CuHg2GaTe4 [I-42m] by r2SCAN+rVV10 → average Bader volume per Cu atom 17.4 Å^3, average Bader volume per Hg atom 29.1 Å^3, average Bader volume per Ga atom 18.7 Å^3, average Bader volume per Te atom 37.7 Å^3
C10H8N2 [P2_1/c] by r2SCAN+rVV10 → heat of formation 0.14 eV atom⁻¹
SrYCuTe2Se [Cmcm] by HSE → calculated Eg 1.30 eV
PrMoO4Cl [P2_1/c] by r²SCAN → shortest Mo–O bond length 1.74 Å, shortest Pr–O bond length 2.47 Å, shortest Pr–Cl bond length 2.97 Å
YAgAuZn [F-43m], 197Au Mössbauer spectrum by r²SCAN → quadrupole splitting (QS) at the Au site 0.00 mm/s
WCo5Ga4 [P4/mmm] by r²SCAN → occupation n_5d per W atom 5.0, band center ε_5d − EF of occupied W states -3.22 eV, occupation n_3d per Co atom 7.9, band center ε_3d − EF of occupied Co states -2.29 eV, occupation n_4s per Ga atom 1.0, band center ε_4s − EF of occupied Ga states -7.98 eV
C6H18Cl2N18NiO4 [P3] by r2SCAN+rVV10 → shortest N–H bond length 1.02 Å, shortest C–H bond length 1.08 Å, shortest C–N bond length 1.30 Å, shortest O–Cl bond length 1.45 Å, shortest Ni–N bond length 2.02 Å, shortest H–Cl bond length 2.24 Å
CoNiP [Pnma] by r²SCAN → Ni NQCC (absolute value) 4.63 MHz, frequency of the uppermost Ni NQR line 2.51 MHz, phosphorus electric field gradient (Vzz) -1.05 ×10²¹ V/m², P-site field-gradient asymmetry parameter 0.57
PbSn2Po3 [Immm] by r2SCAN+rVV10 → density of states at the Fermi level 0.009 per eV per atom
Sr5Cu4 [P63/mcm] by r²SCAN → heat of formation 0.14 eV atom⁻¹
K6Ti2O7 [P21/c] by r²SCAN → C44 21.7 GPa, C55 17.0 GPa, C66 18.7 GPa, C15 0.5 GPa, C25 1.9 GPa, C35 5.0 GPa
Ni5Zn2Si [I4/mmm] by r²SCAN → real part of the dielectric constant at a wavelength of 633 nm -8.9, imaginary permittivity ε″ at 633 nm 17
Ti2C [Fd-3m] by r²SCAN → compression modulus 148 GPa
Y3ZnTe2 [Immm] by r2SCAN+rVV10 → L* (CIELAB colour) 66, a* coordinate in CIELAB color space 1, color parameter b* 6, C* 6
NaCuCrTe3 [P2_1/m] by r2SCAN+rVV10 → sodium electric field gradient (Vzz) 0.23 ×10²¹ V/m², Na-site field-gradient asymmetry parameter 0.27, Na NQCC (absolute value) 0.585 MHz, frequency of the uppermost Na NQR line 0.296 MHz, copper electric field gradient (Vzz) -2.08 ×10²¹ V/m², Cu-site field-gradient asymmetry parameter 0.98
TaNiIr [Cmcm] by r²SCAN → heat of formation -0.51 eV atom⁻¹
Hf5Co2Ir [I4/mcm] by r²SCAN → DOS at the Fermi level (SOC included) 0.77 per eV per atom, SOC-corrected cohesive energy 6.16 eV atom⁻¹
BaIrPdGe2 [I-4m2] by r²SCAN → unscreened Drude plasma energy 3.63 eV, minimum Drude plasma frequency over polarization directions 2.60 eV, lowest bulk plasmon energy 11.95 eV, localised surface plasmon Q factor (−ε1/ε2) for 633 nm light 0.27, absorptance averaged over the solar spectrum in the opaque limit 48 %, light transmittance τv of a 10 nm layer 33 %
PrZn2PN4 [I-42m] by r2SCAN shifted to the HSE06 gap (remark: 4f levels left out) → threshold energy for direct absorption of 1 per micrometer 3.88 eV, calculated absorption edge offset above Eg 0.44 eV, threshold energy for direct absorption of 10 per micrometer 4.19 eV, linear absorption coefficient (direct transitions, 589 nm) 0.00 per μm, theoretical maximum power conversion efficiency of a 0.5 μm thick solar cell from direct absorption 0.2 %
AgRu(SO4)2 [C2/m] by r²SCAN → spacing between the uppermost valence band and the next one of like spin 0.29 eV
Rb4CeAc3S8 [R-3m] by r2SCAN+rVV10 shifted to the HSE06 gap → threshold energy for direct absorption of 1 per micrometer 5.34 eV, calculated absorption edge offset above Eg 2.02 eV, threshold energy for direct absorption of 10 per micrometer 5.47 eV, linear absorption coefficient (direct transitions, 589 nm) 0.00 per μm, theoretical maximum power conversion efficiency of a 0.5 μm thick solar cell from direct absorption 0.4 %
LiPbBrF2 [Cmcm] by r2SCAN shifted to the HSE06 gap with spin–orbit coupling → refractive index n along [100] at λ = 589 nm 2.06, refractive index at 589 nm for light polarized along b 1.93, real part of the refractive index for E ∥ c at 589 nm 2.04
Y2Fe3Al9 [Cmcm] by r²SCAN → PDOS(EF) of yttrium 4d orbitals per eV per atom of Y 0.54, PDOS(EF) of iron 3d orbitals per eV per atom of Fe 1.10, PDOS(EF) of aluminum 3p orbitals per eV per atom of Al 0.19
KBaInAs2 [C2/m] by r2SCAN+rVV10 → average K Bader charge 0.75 e, average Ba Bader charge 1.30 e, average In Bader charge 0.66 e, average As Bader charge -1.35 e
LiTl3Br4 [Pmn21] by r2SCAN+rVV10 → heat of formation -1.05 eV atom⁻¹
Rb2Nb3O5Cl7 [C2/c] by r²SCAN → conduction-band density-of-states effective mass 8.7 m_0, effective density of states in the conduction band at 300 K 6.4e+20 cm^-3, energy separation to the next conduction band 0.00 eV, hole effective mass 5.2 m_0, effective hole mass for density of states calculations 5.8 m_0, valence-band effective DOS at 300 K 3.5e+20 cm^-3
Cu6MgS6 [R-3m] by r²SCAN → magnesium electric field gradient (Vzz) 0.22 ×10²¹ V/m², Mg-site field-gradient asymmetry parameter 0.09, Mg NQCC (absolute value) 1.08 MHz, frequency of the uppermost Mg NQR line 0.322 MHz
NiPd2 [I4/mmm] by r²SCAN → spectral reflectance R(λ) at 450 nm 62 %, spectral reflectance R(λ) at 550 nm 69 %, spectral reflectance R(λ) at 633 nm 71 %, spectral reflectance R(λ) at 650 nm 72 %
Ca2TiSn2O8 [C2/m] by r²SCAN → shear modulus G 53.8 GPa, Young's modulus 141 GPa, Poisson's ratio 0.31, calculated density 4.74 g cm⁻³, bulk modulus (K) 122 GPa, AU 0.66
Rb4Be3O5 [C2/c] by r²SCAN → effective mass of electrons at an angle of 8° to the crystallographic a axis 0.43 m_0, electron m* at 8° relative to the a–b plane normal 0.47 m_0, me* along b 0.48 m_0
KCdPaCl6 [P-31c] by r2SCAN+rVV10 → chlorine electric field gradient (Vzz) 5.54 ×10²¹ V/m², Cl-site field-gradient asymmetry parameter 0.56, Cl NQCC (absolute value) 10.9 MHz, frequency of the uppermost Cl NQR line 5.74 MHz
Sr2Pt3GaSn4 [P-4m2] by r²SCAN → Im ε_inter at ħω = 3 eV 7.6, Im ε_inter at ħω = 5 eV 6.6